Simulation summary

r²SCAN run on 4H-silicon carbide, complex formed by a C monovacancy and a Si monovacancy, on the quasi-cubic site of C and the quasi-cubic site of Si, net spin 1 μB at charge -1 and 0 μB at charge -2, in a metastable form at charge -2 (remark: this method missed its lab check) finished: ε(-/2-) − Ev = 1.99 eV, Ec − ε(-/2-) = 0.62 eV
HSE run on beta-silicon nitride (P6₃/m), C at the N position, on the N site with 3 Si neighbours at a mean 1.73 Å, net spin 0 μB at charge +1 and 1 μB at charge 0 finished: ε(+/0) − Ev = 1.13 eV, Ec − ε(+/0) = 4.64 eV
HSE run on ZrO₂ (zirconium dioxide) (Pca2₁), As interstitial (remark: a lower state may be missing; the guest may have taken a host atom's site; the host's gap may be too narrow; this method missed its lab check) finished: ε(+/3-) − Ev = 3.69 eV, Ec − ε(+/3-) = 1.84 eV
HISS run on monoclinic HfO2 (P21/c), Ru on Hf's site, net spin 3 μB at charge +1 and 2 μB at charge 0 (remark: this method missed its lab check) finished: ε(+/0) − Ev = 2.02 eV, Ec − ε(+/0) = 4.55 eV
DD-r2SCAN run on wurtzite gallium(III) nitride (P6₃mc), Fe at the Ga position, net spin 5 μB at charge 0 and 4 μB at charge -1 (remark: this level is far from its measurements) finished: ε(0/-) − Ev = 3.07 eV, Ec − ε(0/-) = 0.62 eV; vs lab value: GaN (P63mc): defect level below the conduction band = 0.5 eV (for Fe, acceptor-like trap, approximate)
DD-r2SCAN run on diamond cubic Si (Fd-3m), Ni on Si's site, in its lowest form at each charge (remark: the spin is unsure) finished: ε(-/2-) − Ev = 1.02 eV, pressure derivative of the (-1/-2) level position above the valence-band maximum = 10 meV/GPa, rate of change with pressure of EC − ET for the (-1/-2) level = -26 meV/GPa; vs lab value: Si (Fd-3m): defect level above the valence band = 0.7 eV (for Ni, double acceptor, second ionization level)
HSE run on ZnInGaO₄ (indium gallium zinc oxide) (R3m), Si at the O position, on the 3a site with 1 Zn + 3 In neighbours at a mean 2.13 Å (remark: a lower state may be missing; an unsure finite-size correction; the host's gap may be too narrow) finished: ε(6+/4+) − Ev = 1.14 eV, Ec − ε(6+/4+) = 1.89 eV
r2SCAN with HSE06 band edges + a polaron self-interaction correction run on alpha-Al2O3 (R-3c), Ba on Al's site (remark: the host's gap may be too narrow; this method missed its lab check) finished: ε(0/-) − Ev = 2.50 eV, Ec − ε(0/-) = 5.61 eV